Computed values

With derived from the RPA on formation and cohesion (on r²SCAN's orbitals), we obtain for MoP4 [C2/c] a RPA formation energy of the compound per P atom of -0.46 eV.